Calculations on trigonal CMoNTa (No. 156) (+1.2% shear strain between [0001] and [1-100]) with revTPSS yield a computed E_gap of 0.00 eV.